First-principles data

[rev-vdW-DF2] uncoated rutile-phase TiO2(110), ordered monolayer of the thiol C6H5F9S (R-SH → RS* + H*, R = 1H,1H,2H,2H-perfluorohexyl, H* on a surface anion), 3.49 molecules per square nanometre, with 2 in the computational cell (remark: this kind of calculation missed its lab check; sensitive to the slab's thickness; such tilts were far too large; protons moved, so the layer isn't quite the equation's product): mean tilt of the tails from the surface normal = 17.5 degrees
[rev-vdW-DF2] pristine RuAl(110), ordered monolayer of the carboxylic acid C13H10O2 (R-COOH → RCOO* + ½ H2, R = biphenyl-4-yl), 3.19 molecules per square nanometre, with 2 in the computational cell (remark: this kind of calculation missed its lab check; r2SCAN+rVV10's magnetism here may be an artefact; such tilts were far too large): mean tilt of the tails from the surface normal = 46 degrees
[rev-vdW-DF2] pristine AlN(10-10), ordered monolayer of the amine C6H7N (R-NH2 → RNH2*, R = phenyl), 4.32 molecules per square nanometre, with 2 in the computational cell (remark: this kind of calculation missed its lab check; such tilts were far too large; protons moved, so the layer isn't quite the equation's product): mean tilt of the tails from the surface normal = 39 degrees
[rev-vdW-DF2] bare Ni(111), ordered monolayer of the thiol C8H18S (R-SH → RS* + ½ H2, R = octyl), 5.5 molecules per nm², 2 per cell (remark: this kind of calculation missed its lab check; such tilts were far too large): mean tilt of the tails from the surface normal = 21.5 degrees